1. Co (Fm3̄m, #225), (501)-oriented surface, miscut from (100), without reconstruction: r²SCAN+rVV10 on rescaled PBEsol geometries (remark: not checked against measurements) surface energy 3.05 J/m² [experimental value: Co (Fm-3m): mean surface energy 1.95 J/m² (solid-vapour, near melting point)]
2. T-phase (P42/nmc) HfO₂ (100) film with 8 layers of metal ions and vacuum on both sides, indexed in a 3.6 × 3.6 × 5.2 Å basis, double-sided replacement of oxygen with NH, 1 per side per 37 Å² cell: one-shot HSE06 on r²SCAN+rVV10 orbitals and geometries (remark: not checked against measurements; it may have no barrier to the lower form; only metastable) surface energy (mean of both faces, relative to the crystal and free NH3 and H2O at 0 K) 1.93 J/m², energy relative to the bulk monoclinic (P21/c) phase and free NH3 and H2O at 0 K 708.0 meV per cation